First-principles data

We ran r2SCAN+rVV10 on the etch step CF4(g) → CF3 (on 1 C) + F (on 1 C) (CF4 breaking its C-F bond) on clean C(100)-(2×1) diamond with symmetric dimers (cell area 1.01 nm²) (remark: r2SCAN+rVV10's magnetism here may be an artefact; charges from the smooth valence density) and found that its net Bader charge on the atoms originating from the gas at the transition state is -0.28 e.
When the etch step CF4(g) → CF2 (on 1 N) + 2 F (each on 1 Al), with the surface's Al-N formed, and Al-N parted (CF4 breaking its C-F bond) on bare (10-10)-oriented AlN substrate (cell area 0.93 nm²) is calculated with r2SCAN+rVV10 (remark: crowded by its periodic images; charges from the smooth valence density), the net Bader charge on the atoms originating from the gas at the transition state is -0.54 e and the combined Bader charge of the atoms originally in the gas phase, with the products still adsorbed is -0.75 e.